[HSE06 hybrid DFT] W on Ga's site with added H near the interface of amorphous Al2O3 on β-Ga2O3(-201), site 0.3 Å deep in the β-Ga₂O₃ layer from interface 1 (remark: one site in one model; the passivant doesn't stay bonded at the defect; not checked against measurements): passivation reaction energy (negative if exothermic) exchanging atoms with H2 molecules (Fermi level at mid-gap of β-Ga2O3) = -0.88 eV
[HSE06 hybrid DFT] complex of hydrogen with silicon-site indium close to where Si₄O₅N₂ meets (001)-oriented Si, 3.4 Å deep in Si, measured from interface 1 (remark: one site in one model; not checked against measurements): passivation energy E_pass vs. molecular H₂ (E_F = E_v + E_g/2 of Si, exothermic if negative) = 0.10 eV